Crystal & Case & Theory & Remark & Result \\
\hline
OH-terminated amorphous SiO2 (4.1 OH nm⁻²) & inhibitor layer of (3-aminopropyl)triethoxysilane (bound by APTES + H* → SiC7H18NO2* + C2H6O), slab cell with a surface area of 1.45 nm² & HSE06-D3(BJ)//r2SCAN+rVV10 & r2SCAN+rVV10 missed its lab check on layers' densities and losses; one patch of a glass that a learned potential made; the slab has a lower form & incremental reaction energy per molecule from 0 to 0.7 molecules per nm² -1.52 eV; incremental reaction energy per molecule from 0.7 to 1.4 molecules per nm² -1.36 eV; incremental reaction energy per molecule from 1.4 to 2.1 molecules per nm² -0.26 eV \\
clean TiN(100) & ordered monolayer of the carboxylic acid C3H6O2 (R-COOH → RCOO* + ½ H2, R = ethyl) & r2SCAN+rVV10 on rev-vdW-DF2 geometries & not checked against measurements; a small difference, which magnifies errors & reaction energy per additional molecule as coverage goes from 3.20 to 3.74 nm⁻² (negative if favourable) -2.7 eV; reaction energy per additional molecule as coverage goes from 3.74 to 4.48 nm⁻² (negative if favourable) -2.8 eV \\
clean W(110) surface & inhibitor layer of butanal (bound by butanal → C4H7O* + ½ H2), slab cell with a surface area of 1.48 nm² & RPBE//r2SCAN+rVV10 & r2SCAN+rVV10 missed its lab check on layers' densities and losses & incremental reaction energy per molecule from 0 to 0.7 molecules per nm² -0.71 eV; incremental reaction energy per molecule from 0.7 to 1.3 molecules per nm² -0.74 eV; incremental reaction energy per molecule from 1.3 to 2 molecules per nm² -0.71 eV; incremental reaction energy per molecule from 2 to 2.7 molecules per nm² -0.15 eV; incremental reaction energy per molecule from 2.7 to 3.4 molecules per nm² 0.04 eV; incremental reaction energy per molecule from 3.4 to 4 molecules per nm² -0.10 eV \\
amorphous WO3, OH coverage 4.1 nm⁻² (native WOx model) & inhibitor layer of butylphosphonic acid (bound by BuPO3H2 + OH* → PC4H10O3* + H2O), slab cell with a surface area of 1.46 nm² & ωB97M-V//r2SCAN+rVV10 & r2SCAN+rVV10 missed its lab check on layers' densities and losses; one more molecule would fit; one patch of a glass that a learned potential made & incremental reaction energy per molecule from 0.7 to 1.4 molecules per nm² -1.11 eV; incremental reaction energy per molecule from 1.4 to 2 molecules per nm² -0.70 eV \\